Simulation summary

Bi on Ta's site in amorphous Ta4N, mean over sites
functional: PBEsol on r2SCAN geometries
remark: not checked against measurements; a learned potential made the glass; other atoms move most in some hops; some hops differ from the host atom's; only 2 sites gave a value; sites were chosen for an easy hop of the host's atom
ΔQ relative to Ta self-diffusion (ΔEm − Eb, vacancy mechanism, Eb > 0 for attraction): -0.55 eV